Simulation summary

monoclinic HfO2 in #14, pair made of a H interstitial defect and a S-for-O substitution (H_i–S_O), O site surrounded by 3 Hf atoms averaging 2.08 Å away, m_tot(q = +3) = 0 μB, m_tot(q = +2) = 1 μB
functional: HISS
remark: it has rearranged away from the named sites; a lower electronic state was found; one charge is never the lowest (negative U); such values missed their lab check
relaxation energy (charge +3, from the geometry of charge +2): 2.77 eV
Huang Rhys factor (charge +3, from the geometry of charge +2): 46
effective phonon energy (charge +3, along the +3/+2 configuration coordinate): 58 meV
relaxation energy (charge +2, from the geometry of charge +3): 2.44 eV
Huang Rhys factor (charge +2, from the geometry of charge +3): 75
effective phonon energy (charge +2, along the +3/+2 configuration coordinate): 30 meV